Within HSE, the (C_O–Nb_Zr) defect complex in monoclinic zirconia [P2₁/c, No. 14] (charge -2, spin 1/2, on the O site with 4 Zr at a mean 2.21 Å, about C1 symmetry, nucleus: Zr with 7 O at 2.06 to 2.27 Å, 3.46 Å from the atom with the most spin) (remark: hardly checked against measurements for such a metal; the isotropic part is numerically unsure by about 3 MHz; the isotropic part lacks core polarization) is found to have an isotropic ⁹¹Zr hyperfine coupling a of -5.62 MHz.
Within DD-PBE0 on HSE06 geometries, the (Ta_Hf–Zr_Hf) defect complex in monoclinic hafnium oxide [P2₁/c, No. 14] (charge 0, spin 1/2, about C1 symmetry, nucleus: Zr with 7 O at 2.04 to 2.28 Å, part of the defect, 3.4 Å from the atom with the most spin) (remark: hardly checked against measurements for such a metal; the isotropic part is numerically unsure by about 3 MHz; the isotropic part lacks core polarization) is found to have an isotropic ⁹¹Zr hyperfine coupling a of 4.05 MHz.